Computed values

- aminated monoclinic HfO2(001), with 3.8 bridging NH2 and 3.8 bridging OH per nm², after replacing 3.8 NH2 per nm² by Cl, 1.05 nm² supercell: HSE06//r²SCAN+rVV10 (remark: the starting surface has a lower form) valence band maximum of the slab's upper half relative to vacuum -8.20 eV, lowest empty level of the top half of the slab, measured from vacuum -2.73 eV